Calculated properties

crystal & space group & functional & shear modulus (Hill average) [GPa] & Young's modulus (Hill average) [GPa] & elastic constant C11 [GPa] & elastic constant C12 [GPa] & elastic constant C13 [GPa] & elastic constant C33 [GPa] \\
\hline
rhombohedral ordered BiSbS$_{1.5}$Te$_{1.5}$ & R$\bar{3}$m, no. 166 & PET-MAD-S 1.6+D3(BJ) (machine-learned potential) & 19.78 & 50.02 & 75.83 & 23.33 & 21.81 & 44.19 \\
rhombohedral ordered Al$_{0.2}$Ga$_{0.8}$P$_{0.8}$Sb$_{0.2}$ & R3m, no. 160 & PET-MAD-S 1.6 (machine-learned potential) & 42.39 & 106.2 & 132.1 & 43.40 & 34.78 & 152.3 \\